Simulation summary

crystal, system, method, remark, result
a-In–Ga–Zn–O with cation ratio In:Ga:Zn = 2:2:1, "mean spectrum of 8 random O atoms, pristine structure from quench run 8, 1 eV line broadening, absolute energy scale set by the measured peak of ZnO", LAK with a full core hole on r2SCAN geometries, not checked against measurements; a learned potential made the glass, "σ_peak (O K-edge absorption, 1st of 2 peaks) 0.90 Mb; σ_abs at O K-edge peak 2 of 2 0.84 Mb"
pristine iridium (111) substrate, "C atom (in C11H10Co2O5; bonded to H, C and 2 Co) of the adsorbed product of the step CCTBA → CO* + C11H10Co2O5* (CCTBA dissociates at its Co-C bond), surface coverage 0.98 nm⁻²", PBEsol ΔSCF on r2SCAN+rVV10 geometries, "not checked against measurements; the product may have lower forms; a charge-transfer final state, so the main line may lie higher", "core-level C 1s binding-energy shift (relative to C bonded to H, C and 2 Co in gaseous CCTBA, after adding the adsorbate-free surface's work function) -1.19 eV"
gaseous BeCl, name: beryllium monochloride, binary-encounter-Bethe (BEB) theory on G0W0 levels//ωB97X-D3(BJ), this method missed its lab check, maximum of the total ionization cross section σ_ion(E) for electron collisions 5.57 Å²
the reaction Rh(MeCp)(chd)(g) + 11/2 O3(g) → Rh(s) + C6H6(g) + 6 CO2(g) + 9/2 H2O(g), "chd: 1,3-cyclohexadiene", RPBE//rev-vdW-DF2, "this method missed its lab check, putting depositions too far uphill", reaction energy (electronic) -42.57 eV; Gibbs free energy of reaction at 200 °C and 1 bar partial pressure of each gas -45.72 eV; Gibbs free energy of reaction at 300 °C and 1 bar partial pressure of each gas -46.42 eV; Gibbs free energy of reaction at 400 °C and 1 bar partial pressure of each gas -47.11 eV